DFT results

formula & symmetry & case & functional & remark & energy of substitution [eV] \\
\hline
HfTaS3Se & - & Nb substituting for Ta in a sheet, 1 in 6 & BEEF-vdW & doubtful: it includes the strain energy of another functional's geometry & -0.18 \\
NbIrCuAl & F-43m & Ge substituting for Al, 1 in 8 & BEEF-vdW & - & 1.43 \\
Ni$_4$IrCa$_2$Sb$_3$ & C222, orthorhombic & substitutional Fe impurity at the Ni site (site 3 of 3), 1 of 12 replaced & MACE-MPA-0 (machine-learned potential) & - & 0.42 \\
Y2GaSnGe & P21/m & Li substituting for Ga, 1 in 6 & PET-OMAD-S (machine-learned potential) & - & 0.70 \\
BaCaGeS4 & P21/m & Cl dopant on a S site (site 1 of 3), on 1 of 16 sublattice sites & DFT-HSE06 & - & 0.34 \\
CdAg$_4$Ge$_2$S$_7$ & Cc, monoclinic & substitutional B impurity at the Ge site (site 2 of 2), 1 of 4 replaced & DFT (LDA) & doubtful: it includes the strain energy of another functional's geometry & 0.42 \\
beta-MoGe2 & I4/mmm & Hf substituting for Mo, 1 in 16 & PET-OMat-S (machine-learned potential) & - & -0.40 \\
Ni$_6$Pd & I4/mmm, tetragonal & substitutional Cd impurity at the Pd site, 1 of 5 replaced & r2SCAN+rVV10 & doubtful: it includes the strain energy of another functional's geometry & 0.13 \\
ordered Ge$_{0.75}$Si$_{0.25}$ & C2, monoclinic & substitutional Al impurity at the Si site (next to 3 Ge and 1 Si), 1 of 6 replaced & PET-OMat-S (machine-learned potential) & - & 0.05 \\
Ag$_2$Ca & Imma, orthorhombic & substitutional Hf impurity at the Ca site, 1 of 8 replaced & mBEEF & doubtful: it includes the strain energy of another functional's geometry & 2.27 \\
alpha-Cr$_2$Ti & - & substitutional Sn impurity at the Ti site, 1 of 8 replaced & PET-OMAD-S (machine-learned potential) & - & 0.46 \\
MoSc$_6$As$_2$ & P$\bar{6}$2m, hexagonal & substitutional Lu impurity at the Sc site (12-fold site), 1 of 18 replaced & SevenNet-l3i5 (machine-learned potential) & - & 0.29 \\
LuAuAl & P31m & In substituting for Al, 1 in 9 & DFT-r2SCAN & - & 0.26 \\
ZrCuScSe$_4$ & Imma, orthorhombic & substitutional Cd impurity at the Sc site, 1 of 4 replaced & r2SCAN+D3(BJ)-ATM & - & 4.19 \\
A15 PtMo$_3$ & Pm$\bar{3}$n, cubic & substitutional Si impurity at the Pt site, 1 of 8 replaced & DFT-PBEsol & - & -1.00 \\
WO$_3$ & P2$_1$2$_1$2$_1$, orthorhombic & substitutional S impurity at the O site (site 3 of 3), 1 of 24 replaced & DFT (LDA) & doubtful: it includes the strain energy of another functional's geometry & 3.75 \\
y-Y$_2$Si$_2$O$_7$ & - & substitutional Sc impurity at the Y site, 1 of 8 replaced & DFT-PBEsol & doubtful: the cell isn't fully relaxed & 0.82 \\
Pd$_6$YSb$_4$ & P$\bar{6}$m2, hexagonal & substitutional P impurity at the Sb site (6-fold site), 1 of 12 replaced & DFT-PBEsol & - & -0.30 \\
ordered HfSnS$_{2.5}$Se$_{1.5}$ & Pm, monoclinic & substitutional As impurity at the S site (site 2 of 5), 1 of 10 replaced & r2SCAN+D3(BJ) & - & 2.96 \\
Pd$_9$Hf$_2$La & P4/mmm, tetragonal & substitutional Ti impurity at the Hf site, 1 of 4 replaced & DFT-HSE06 & - & 1.22 \\
NbFeO$_4$ & C2/m, monoclinic & substitutional F impurity at the O site (site 2 of 4), 1 of 24 replaced & DFT-HSE06 & not the ground state & -0.80 \\
ZnAg$_2$Sr$_5$ & Fmmm, orthorhombic & substitutional K impurity at the Sr site (9-fold site), 1 of 20 replaced & DFT-r2SCAN & - & 0.67 \\
Mn$_6$CN$_2$ & P$\bar{3}$1m, trigonal & substitutional P impurity at the N site, 1 of 6 replaced & SOGGA & doubtful: it includes the strain energy of another functional's geometry & 2.38 \\
IrTa & Pmma, orthorhombic & substitutional Ti impurity at the Ir site (site 1 of 2), 1 of 12 replaced & DFT-HSE06 & - & 1.58 \\
ordered Ga$_{0.25}$Al$_{0.75}$P & Pmm2, orthorhombic & substitutional Hg impurity at the Al site (site 1 of 2), 1 of 12 replaced & vdW-DF-C09 & doubtful: it includes the strain energy of another functional's geometry & 2.30 \\
Ir$_3$Ta$_2$Mg$_2$ & R$\bar{3}$m, rhombohedral & substitutional Ag impurity at the Ir site (11-fold site), 1 of 12 replaced & DFT-r2SCAN & - & 2.71 \\
Rh$_4$ScLa$_2$Si$_3$ & C222, orthorhombic & substitutional Cu impurity at the Rh site (site 2 of 3), 1 of 12 replaced & DFT-r2SCAN & - & 1.84 \\
In$_2$Pt$_3$ & P6$_3$/mmc, hexagonal & substitutional Sr impurity at the In site (site 1 of 3), 1 of 16 replaced & r2SCAN+SOC & doubtful & 0.29 \\
chalcopyrite ZnSiP2 & I-42d & Mn substituting for Si, 1 in 10 & WC & doubtful: it includes the strain energy of another functional's geometry & 1.68 \\
TlNaS$_3$ & Cm, monoclinic & substitutional Cl impurity at the S site (next to 2 S), 1 of 18 replaced & DFT-PBEsol & - & -0.69 \\
Ag$_4$TiSc & P4/mmm, tetragonal & substitutional Pd impurity at the Ag site (next to 5 Ag, 4 Sc and 1 Ti), 1 of 16 replaced & DFT-r2SCAN & - & -1.14 \\
L12 Pt$_3$Fe & - & substitutional Mo impurity at the Pt site, 1 of 24 replaced & PET-OMat-S (machine-learned potential) & not the ground state & -0.23 \\